optB86b-vdW predicts that orthorhombic BSCl in Pnma has a V/N of 17.1 Å3/atom.
r²SCAN+rVV10 gives orthorhombic CsBa₂Pu₂O₆F in Cmcm a mass density of 7.59 g/cm^3, a ΔE vs. competing phases of 80 meV atom⁻¹ and an energy of cohesion of 5.78 eV atom⁻¹.
r²SCAN+D4 gives Ta4SeS in P4/nmm a formation energy of -0.61 eV atom⁻¹.
HSE06 hybrid DFT gives monoclinic TlSr₂OsMo₂O₁₂ in C2/c a calculated E_gap of 0.85 eV.
r2SCAN meta-GGA predicts that the (100) face of cubic K₂LiGdH₆ in Fm3̄m has a specific surface energy of 0.28 J/m².
r²SCAN+rVV10 gives trigonal HgZn₅O₆ in P31m a B0 of 143 GPa.
the study of doping limits (r²SCAN+rVV10, against HSE06's band edges) predicts that orthorhombic TlPO₄ in Pnma has an n-type doping limit below the CBM of -0.44 eV.
r2SCAN meta-GGA predicts that the (112̄2) face of hexagonal La₅Si₃ in P6₃/mcm has a specific surface energy of 0.86 J/m².
DFT (PBEsol) gives the (101̄1) face of trigonal Ta₇WSi₁₆ in P3₁21 a specific surface energy of 2.22 J/m².
r²SCAN+rVV10 predicts that the (112̄0) face of trigonal ordered GaSb₀.₂₅As₀.₇₅ in P3m1 has an IP of 4.92 eV.
r2SCAN meta-GGA gives tetragonal AgNiVO₄ in P4₁22 (remark: the magnetic order is undecided) a max. atomic moment of 1.63 μ_B, a magnetic polarization J of 0.29 T and an energy advantage of parallel spin alignment over the best alternative arrangement of 0.0 meV per magnetic atom.
r2SCAN meta-GGA gives triclinic Ca₁₅Ge₉O₃₂ in P1 a ΔE vs. competing phases of 32 meV atom⁻¹ and an energy of cohesion of 5.50 eV atom⁻¹.
r2SCAN meta-GGA predicts that cubic Tl₂Rh₂O₇ in Fd3̄m has a modulus of rigidity (G) of 78 GPa and a Young's modulus of 206 GPa.
HSE06, as a correction to r²SCAN predicts that the (100) face of orthorhombic Ba₂SrO₃ in Pnma has a HSE06 ionization potential of the most stable surface of 4.08 eV and an EA (HSE06) of 0.43 eV.
r²SCAN+U+rVV10 predicts that the (121) face of triclinic FeO in P1̄ has an IP of 4.10 eV.
r²SCAN+rVV10 predicts that the (3-1-21) surface of Mg3In4 in R-3 has a work function of 3.94 eV.
r2SCAN meta-GGA predicts that U3Rh4P4 in Immm has a V/N of 16.3 Å3/atom.
r²SCAN+D4 gives the (001) surface of NbTe2Br2 in C2/m an IP of 4.97 eV.
r2SCAN meta-GGA predicts that triclinic K₂NaSrCaY₃Mn₄O₁₆ in P1̄ has a B0 of 130 GPa.
r²SCAN+rVV10 gives ScGaS3 in Cmc21 a B0 of 40 GPa.
r²SCAN+rVV10 gives the (100) face of orthorhombic Ba₃GaSb₃ in Cmce a specific surface energy of 0.42 J/m².
r2SCAN meta-GGA gives HoRh2P2 in P-3m1 a B0 of 154 GPa.
r²SCAN+U predicts that double perovskite Ba2NiMoO6 in Fm-3m has a formation energy of -2.49 eV atom⁻¹.
r2SCAN meta-GGA gives the (0001) face of rhombohedral Ba₃Si₆O₁₂N₂ in R3̄ a specific surface energy of 0.82 J/m².